rutile GeO2 (P42/mnm) doped with Nb on 4.17% of the Ge sites (1.5×10²¹ cm⁻³), neutral dopants in a periodic supercell, undoped r2SCAN lattice parameters, without SOC
functional: LAK on r2SCAN geometries
remark: not checked against measurements; other states lie between the host-like edges
calculated eigenvalue gap between occupied and empty bands of the doped system on the k-mesh used: 0.716 eV

InAs (F-43m) with N on 6.25% of the As sites (1.1×10²¹ cm⁻³), periodic array of neutral dopants, at the undoped r2SCAN+rVV10 lattice, no spin-orbit coupling
functional: HSE06 on r2SCAN geometries
remark: not checked against measurements; the doped cell's gap is inverted; the doped cell is a semimetal
calculated eigenvalue gap between occupied and empty bands of the doped system on the k-mesh used: 0.001 eV

Ta_Hf-doped HfS2 (P-3m1) at 4.17% site fraction, 6.2×10²⁰ Ta/cm³, bulk layered crystal, periodic neutral dopants, undoped r2SCAN+rVV10 lattice, site symmetry -3m, no SOC
functional: LAK on r2SCAN+rVV10 geometries
remark: not checked against measurements; another form is close in energy, and other methods may prefer it; other states lie between the host-like edges
calculated eigenvalue gap between occupied and empty bands of the doped system on the k-mesh used: 0.262 eV

bulk InAs (F-43m) in which 3.12% of the indium sites are occupied by titanium (impurity density 5.6×10²⁰ cm⁻³), periodic neutral dopants, r2SCAN+rVV10 lattice of the undoped material, dopant site symmetry -42m, SOC not included
functional: TASK on r2SCAN geometries
remark: not checked against measurements; another form is close in energy, and other methods may prefer it; other states lie between the host-like edges
calculated eigenvalue gap between occupied and empty bands of the doped system on the k-mesh used: 0.210 eV